DFT results

- beta-aluminum fluoride, tin-for-aluminum substitution (site 1 of 2), 1 in 6: DFT (LDA) M$_{tot}$ per cell 1 Bohr magnetons, maximum site-projected spin moment 0.821 Bohr magnetons
- In2Al3P5 [Imm2]: DFT-PBEsol effective mass of electrons 0.33 m_0
- MnS$_{2}$ (manganese disulfide) [Fd-3m]: DFT-PBEsol unit-cell parameter a 9.365 Å, D$_{calc}$ 3.852 g cm⁻³, mean distance to the closest neighbouring atom 2.308 Å, shortest interatomic contact 2.308 Å; vs experiment: MnS2 (hauerite, Pa-3): density 3.48 g/cm³ (from X-ray cell)
- rock-salt SrS [Fm-3m], (110) surface, 12.9 Å film: DFT-PBE mean distance to the closest neighbouring atom 2.936 Å, z$_{max}$ − z$_{min}$ of the slab's atomic positions 10.64 Å, shortest interatomic contact 2.891 Å
- RuAl$_{2}$B$_{6}$ [R-3m], neutral boron antisite on the aluminum site, 36-atom cell: DFT-r2SCAN DOS near E$_{F}$ (about ±0.4 eV) 0.198 states/eV per atom
- V$_{2}$CP MAX phase(11-20) slab, 6.1 Å film: WC (remark: doubtful: it includes the strain energy of another functional's geometry) surface energy σ 2.93 J/m^2
- NbMo [Cmmm], neutral molybdenum-site vacancy, under -1.5% of biaxial strain in the (100) plane, 32-atom cell, Nb-rich: DFT-PBEsol defect formation energy 3.53 eV
- diaboleite (H$_{4}$Pb$_{2}$CuO$_{4}$Cl$_{2}$): DFT-PBEsol unit-cell parameter a 5.823 Å, lattice parameter c 5.464 Å; vs experiment: a = 5.87, c = 5.494 Å (diaboleite)